Ni12Si3As (Im-3m) / r²SCAN / ρ_calc: 8.47 g/cm³ / signed distance to the hull of all other phases (positive above): 15 meV atom⁻¹ / cohesive energy (E_coh): 4.90 eV/atom / density of states at the Fermi level: 0.32 per eV per atom
Sn3Ge(HPO3)4 (P1) / HSE06 / calculated band gap: 4.42 eV
BaSiN2 (Cmce, No. 64) / r²SCAN / ρ_calc: 5.27 g/cm³ / signed distance to the hull of all other phases (positive above): -133 meV atom⁻¹ / cohesive energy (E_coh): 5.44 eV/atom
PtLa (Cmcm, No. 63) / r²SCAN / bulk modulus B0: 90 GPa
Pt3Ni3GeSi2 (P-62m, No. 189) / r²SCAN / G: 57 GPa / Young's modulus (Y): 158 GPa
Sn5RuSc10N (Cm, No. 8) / r²SCAN / E_form: -0.84 eV/atom
AlMgCaPN4 (Pc, No. 7) / r²SCAN / ρ_calc: 3.13 g/cm³ / signed distance to the hull of all other phases (positive above): 86 meV atom⁻¹ / cohesive energy (E_coh): 4.98 eV/atom
Ba24Bi15O64N (R3m, No. 160) / r²SCAN / volume per atom: 18.2 Å^3/atom
Pb2AuPd5(112) surface (P4/mmm, No. 123), slab: large / r²SCAN / r²SCAN adsorption energy of H: -0.59 eV / r²SCAN adsorption energy of S: -0.93 eV / hydrogen adsorption energy minus sulfur adsorption energy with the r2SCAN meta-GGA functional: 0.34 eV
SnRh (P2_13, No. 198) / r²SCAN / ρ_calc: 10.75 g/cm³ / signed distance to the hull of all other phases (positive above): 27 meV atom⁻¹ / cohesive energy (E_coh): 4.81 eV/atom / density of states at the Fermi level: 0.22 per eV per atom
RhSn2 (I4/mcm), (211) surface / r²SCAN / work function φ: 4.42 eV
Nb9Ir2N8 (R3m, No. 160) / r²SCAN / ρ_calc: 10.01 g/cm³ / signed distance to the hull of all other phases (positive above): 119 meV atom⁻¹ / cohesive energy (E_coh): 6.91 eV/atom / density of states at the Fermi level: 0.22 per eV per atom